Computed values

With DFT (r2SCAN), we obtain for the Sn atom at the [1$\bar{1}$00]-axis symmetric tilt grain boundary on the (11$\bar{2}$2) plane of hcp Ru (solute swapped for a Ru atom 1.2 Å from the plane of the boundary, one per 0.95 nm² of boundary area) (remark: this method missed its lab check) a ΔE$_{seg}$ (bulk Ru substitutional reference, negative = exothermic segregation) of -0.27 eV.
With r²SCAN-D4//ωB97X-D3(BJ), we obtain for the reactant complex of the gas-phase ligand exchange Ti(N(CH3)2)4 + AlH3 → TiH(N(CH3)2)3 + AlH2(N(CH3)2) (singlet) (remark: not checked against measurements) an enthalpy relative to the separated reactants at 298 K of -134.4 kJ/mol.
With hybrid DFT (HSE06), we obtain for N on C's site next to interstitial O in 4H-SiC in P63mc (4H polytype, charge 0, spin 1/2, on the quasi-cubic site of C, about Cs symmetry, nucleus: C with 4 Si at 1.88 to 1.90 Å, 3.57 Å from the atom with the most spin) (remark: this charge is never the stable one) a carbon-13 contact hyperfine coupling of 20.6 MHz, an anisotropic ¹³C HFC A$_{aniso}$ (A∥ = A$_{iso}$ + 2A_aniso) of 0.16 MHz, a net spin within the atom's Voronoi cell of 0.004 electrons and a N$_{s}$↑ − N$_{s}$↓ in the atom's PAW sphere of 0.003 electrons.
With B2GP-PLYP-D3(BJ)//ωB97X-D3(BJ), we obtain for the gas-phase ion-pair formation e⁻ + InMe(dmp) → In(dmp)⁺ + CH3⁻ + e⁻ (dmp: 3-dimethylaminopropyl) (remark: not checked against measurements) a thermochemical threshold at 0 K of 7.47 eV.
With ωB97M-V without VV10//ωB97X-D3(BJ), we obtain for gaseous W(CO)(PH3) (name: carbonyl(phosphine)tungsten) (remark: not checked against measurements) a mean static electronic polarizability ⟨α⟩ of 16.5 Å^3.
Calculations on a suspended (0001)-oriented film, 1.11 nm in thickness, of MoP in P$\bar{6}$m2 (thickness 7 atomic layers, two Mo-terminated surfaces, plus an ordered top-side O adlayer, areal density 5.5 at./nm²) with RPBE on rescaled r²SCAN geometries yield a density of states at the Fermi energy per conductor atom of 0.836 states/(eV atom).
Calculations on the reaction Ni(tmeda)* → Ni* + tmeda* on Al/Ni-terminated NiAl(110) (tmeda: tetramethylethylenediamine) with harmonic transition-state theory on RPBE//rev-vdW-DF2 (remark: DFT didn't follow the whole path) yield a log10 k$_{fwd}$ (s⁻¹) at 200 °C of 1.3, a log10 k$_{fwd}$ (s⁻¹) at 300 °C of 3.3, a log10 k$_{fwd}$ (s⁻¹) at 400 °C of 4.7 and a 300 °C reverse rate constant per site at unit coverages, log10(k/s⁻¹) of 11.1.
Calculations on the decomposition of adsorbed BO to B and O adatoms over aluminum-terminated gamma-TiAl(110) with optB88-vdW//rev-vdW-DF2 (remark: not checked against measurements) yield a reaction energy for separately adsorbed reactants and products of -0.36 eV.